{"formula": "β-Si3N4", "case": "pair made of oxygen on the nitrogen site and oxygen in an interstitial position, on the N site with 3 Si neighbours at a mean 1.74 Å, net spin 1 μB at charge -2 and 0 μB at charge -3", "xc": "HISS", "remark": "one charge is never the lowest (negative U); such values missed their lab check", "vertical electron photoionization energy of the defect in charge state -3 [eV]": 3.41, "Eem for hole capture at q = -3 (vertical, if radiative) [eV]": 3.22}
{"formula": "A-La2O3", "case": "nitrogen on the oxygen site, net spin 1 μB at charge +4 and 2 μB at charge +3, in a metastable form at charge +4", "xc": "HISS", "remark": "may be a broken-symmetry spin state; one charge is never the lowest (negative U); the host also self-traps holes; such values missed their lab check", "optical ionization energy (vertical) for hole detrapping from charge +4 [eV]": 1.87}
{"formula": "alpha-Al2O3", "sg": "R-3c", "case": "molybdenum on the aluminum site, net spin 2 μB at charge -1 and 1 μB at charge -2", "xc": "DD-r2SCAN", "remark": "such values missed their lab check", "vertical electron photoionization energy of the defect in charge state -2 [eV]": 2.35, "Eem for hole capture at q = -2 (vertical, if radiative) [eV]": 7.80}
{"formula": "anatase (TiO2)", "case": "chromium on the titanium site, net spin 2 μB at charge +2 and 1 μB at charge +1", "xc": "HSE", "remark": "the same atoms are lower as another defect; the spin is unsure; the host also self-traps holes; such energies were too low in their lab check", "optical ionization energy (vertical) for hole detrapping from charge +2 [eV]": 2.08}
{"formula": "wurtzite AlN", "case": "pair made of zinc on the aluminum site and a nitrogen monovacancy, net spin 1 μB at charge -1 and 0 μB at charge -2", "xc": "HSE", "remark": "such energies were too low in their lab check", "vertical electron photoionization energy of the defect in charge state -2 [eV]": 0.96, "Eem for hole capture at q = -2 (vertical, if radiative) [eV]": 4.63}
{"formula": "monoclinic ZrO2", "case": "platinum on the zirconium site, net spin 1 μB at charge +1 and 0 μB at charge 0", "xc": "HSE", "remark": "the host also self-traps holes; such energies were too low in their lab check", "optical ionization energy (vertical) for hole detrapping from charge +1 [eV]": 1.89}
{"formula": "zincite (ZnO)", "case": "pair made of nitrogen on the oxygen site and a zinc monovacancy, net spin 0 μB at charge +3 and 1 μB at charge +2, in a metastable form at charge +2", "xc": "HISS", "remark": "it has rearranged away from the named sites; the same atoms are lower as another defect; one charge is never the lowest (negative U); such values missed their lab check", "vertical electron photoionization energy of the defect in charge state +2 [eV]": 3.30, "Eem for hole capture at q = +2 (vertical, if radiative) [eV]": 0.16}
{"formula": "wurtzite GaN", "sg": "P63mc", "case": "F on N's site next to Ge on Ga's site, net spin 0 μB at charge +3 and 1 μB at charge +2", "xc": "DD-r2SCAN", "remark": "one charge is never the lowest (negative U); the pair isn't bound at some charges; such values missed their lab check", "vertical electron photoionization energy of the defect in charge state +2 [eV]": 3.48, "Eem for hole capture at q = +2 (vertical, if radiative) [eV]": 0.21}
{"formula": "bixbyite In2O3", "sg": "Ia-3", "case": "Sn on In's site next to a vacancy of O, on the In site with 6 O neighbours at a mean 2.19 Å, net spin 0 μB at charge +3 and 1 μB at charge +2", "xc": "DD-r2SCAN", "remark": "one charge is never the lowest (negative U); the pair isn't bound at some charges; such values missed their lab check", "vertical electron photoionization energy of the defect in charge state +2 [eV]": 1.56}
{"formula": "rock-salt MgO", "case": "germanium on the magnesium site, net spin 0 μB at charge +2 and 1 μB at charge +1", "xc": "HSE", "remark": "one charge is never the lowest (negative U); such energies were too low in their lab check", "vertical electron photoionization energy of the defect in charge state +1 [eV]": 4.09, "Eem for hole capture at q = +1 (vertical, if radiative) [eV]": 2.45}
{"formula": "diamond-cubic Ge", "sg": "Fd-3m", "case": "pair made of a vacancy and fluorine in an interstitial position, net spin 2 μB at charge -1 and 1 μB at charge -2", "xc": "HSE", "remark": "the spin is unsure; a lower electronic state was found; such energies were too low in their lab check", "vertical electron photoionization energy of the defect in charge state -2 [eV]": 0.39, "Eem for hole capture at q = -2 (vertical, if radiative) [eV]": 0.40}
{"formula": "α-quartz SiO2", "case": "pair made of fluorine on the oxygen site and hydrogen in an interstitial position, net spin 1 μB at charge -1 and 0 μB at charge -2", "xc": "r²SCAN", "remark": "it has rearranged away from the named sites; one charge is never the lowest (negative U); the pair isn't bound at some charges; such energies were too low in their lab check", "vertical electron photoionization energy of the defect in charge state -2 [eV]": 2.84, "Eem for hole capture at q = -2 (vertical, if radiative) [eV]": 3.76}
{"formula": "tetragonal SrTiO3", "case": "platinum on the titanium site, net spin 0 μB at charge 0 and 1 μB at charge -1", "xc": "DD-r2SCAN", "remark": "depends on the cell's size; may include a distortion of the host itself; such values missed their lab check", "vertical electron photoionization energy of the defect in charge state -1 [eV]": 1.74, "Eem for hole capture at q = -1 (vertical, if radiative) [eV]": 2.01}
{"formula": "4H-SiC", "case": "pair made of arsenic on the silicon site and chlorine on the carbon site, on the hexagonal site of C and the hexagonal site of Si, net spin 0 μB at charge 0 and 1 μB at charge -1", "xc": "DD-r2SCAN", "remark": "a lower electronic state was found; depends on the cell's size; such values missed their lab check", "vertical electron photoionization energy of the defect in charge state -1 [eV]": 1.02, "Eem for hole capture at q = -1 (vertical, if radiative) [eV]": 2.48}
{"formula": "cuprite (Cu2O)", "case": "chlorine on the oxygen site, net spin 0 μB at charge +1 and 1 μB at charge 0", "xc": "DD-r2SCAN", "remark": "it has rearranged away from the named sites; one charge is never the lowest (negative U); such values missed their lab check", "vertical electron photoionization energy of the defect in charge state 0 [eV]": 1.74, "Eem for hole capture at q = 0 (vertical, if radiative) [eV]": 0.41}
{"formula": "InGaZnO4", "sg": "P2/m", "case": "W on In's site next to interstitial O, with its cations ordered, on the In site with 6 O neighbours at a mean 2.19 Å, net spin 0 μB at charge +1 and 1 μB at charge 0, in a metastable form at charge +1", "xc": "HISS", "remark": "such values missed their lab check", "vertical electron photoionization energy of the defect in charge state 0 [eV]": 2.02, "Eem for hole capture at q = 0 (vertical, if radiative) [eV]": 2.03}
{"formula": "cubic Y2O3", "sg": "Ia-3", "case": "interstitial H, net spin 0 μB at charge +1 and 1 μB at charge 0", "xc": "HISS", "remark": "one charge is never the lowest (negative U); such values missed their lab check", "vertical electron photoionization energy of the defect in charge state 0 [eV]": 2.08}
{"formula": "c-BN", "case": "nitrogen-on-boron antisite defect, net spin 1 μB at charge -1 and 0 μB at charge -2, in a metastable form at charge -2", "xc": "HISS", "remark": "such values missed their lab check", "vertical electron photoionization energy of the defect in charge state -2 [eV]": 1.54, "Eem for hole capture at q = -2 (vertical, if radiative) [eV]": 5.11}
{"formula": "C", "sg": "Fd-3m", "case": "pair made of substitutional aluminum and hydrogen in an interstitial position, net spin 0 μB at charge 0 and 1 μB at charge -1", "xc": "r²SCAN", "remark": "the pair isn't bound at some charges; such energies were too low in their lab check", "vertical electron photoionization energy of the defect in charge state -1 [eV]": 2.29, "Eem for hole capture at q = -1 (vertical, if radiative) [eV]": 2.07}
{"formula": "HfZrO4", "sg": "Pc", "case": "sulfur on the oxygen site, on the O site with 2 Hf + 1 Zr neighbours at a mean 2.11 Å, net spin 0 μB at charge +4 and 1 μB at charge +3, in a metastable form at charge +4", "xc": "HISS", "remark": "it has rearranged away from the named sites; one charge is never the lowest (negative U); the host also self-traps holes; such values missed their lab check", "optical ionization energy (vertical) for hole detrapping from charge +4 [eV]": 4.40}
{"formula": "ferroelectric orthorhombic HfO2", "case": "indium on the hafnium site, net spin 1 μB at charge -2 and 0 μB at charge -3", "xc": "HSE", "remark": "one charge is never the lowest (negative U); the same atoms are lower as another defect; such energies were too low in their lab check", "vertical electron photoionization energy of the defect in charge state -3 [eV]": 2.34, "Eem for hole capture at q = -3 (vertical, if radiative) [eV]": 3.75}
{"formula": "β-Ga2O3", "sg": "C2/m", "case": "selenium on the oxygen site, on the O site with 4 Ga neighbours at a mean 2.01 Å, net spin 1 μB at charge +5 and 0 μB at charge +4", "xc": "HISS", "remark": "it has rearranged away from the named sites; one charge is never the lowest (negative U); an unsure charge correction; the host also self-traps holes; such values missed their lab check", "optical ionization energy (vertical) for hole detrapping from charge +5 [eV]": 2.64}
{"formula": "c-Si", "case": "pair made of substitutional antimony and carbon in an interstitial position, net spin 1 μB at charge 0 and 0 μB at charge -1", "xc": "HISS", "remark": "such values missed their lab check", "vertical electron photoionization energy of the defect in charge state -1 [eV]": 0.31, "Eem for hole capture at q = -1 (vertical, if radiative) [eV]": 1.12}